[MACE-MPA-0 (machine-learned potential)] rhombohedral SnNaP (R3m) (remark: without LO-TO splitting): ω_max(Γ) = 277 cm-1
[PBEsol] Sr2CuO4 (I4/mmm) (remark: without LO-TO splitting): ω_max(Γ) = 561 cm-1
[r2SCAN+rVV10] rock-salt PbSe (Fm-3m) (remark: without LO-TO splitting): ω_max(Γ) = 44 cm-1 [experiment: zone-centre TO phonon = 44 cm⁻¹ (300 K)]
[PET-OMat-S (machine-learned potential)] monoclinic BiSn6Au3Sb2 (C2/m), [001] axis strained uniaxially by -0.75% (remark: without LO-TO splitting): ω_max(Γ) = 119 cm-1